compound & system & method & remark & (+4/+3) charge transition level above the VBM of amorphous InGaZn$_4$O$_7$ [eV] & (+3/+2) charge transition level above the VBM of amorphous InGaZn$_4$O$_7$ [eV] \\
\hline
an O vacancy with added S near the interface of amorphous Al2O3 on amorphous InGaZn4O7 & 0.2 Å into the amorphous Al2O3 from interface 1 & HISS & one site in one model; a metastable level in HSE06; the glass itself may hold the carrier; includes a wider rearrangement of the stack; the same calculation in HSE06 missed its lab check & 2.79 & 0.50 \\